Calculated properties

compound  space group  functional  E_surf [J/m^2]
ThHgSn4(001) surface  No. 123  r²SCAN+rVV10  0.42